First-principles data

Crystal, Case, Functional, Remark, Result
clean MgO(100) slab, "surface Mg atom (bonded to 5 O, and to F of the adsorbate; 0.2 Å above the adsorbate-free surface's top heavy atom) beside reacted HF (split into F (on Mg) and H (on O)), surface concentration Γ = 0.71 nm⁻²", HSE06 ΔSCF on r²SCAN+rVV10 geometries, "its lab check passed, but had no case like this; other products may be lower", Mg 2p3/2 core-level shift with respect to the substrate line 0.66 eV
"SiO2 (amorphous, 4.1 surface OH per nm²)", "Mg atom (bonded to 6 C, and to 2 O of the surface) of intact adsorbed MgCp2, surface concentration Γ = 0.69 nm⁻²", HSE06 ΔSCF on r²SCAN+rVV10 geometries, "not checked against measurements; one small patch, and a learned potential made the glass; the surface is metastable, as it has a lower form; partly dissociated, with a bond stretched by over 18%", core-level Mg 2p3/2 binding-energy shift (relative to Mg bonded to 10 C in gaseous MgCp2) -0.76 eV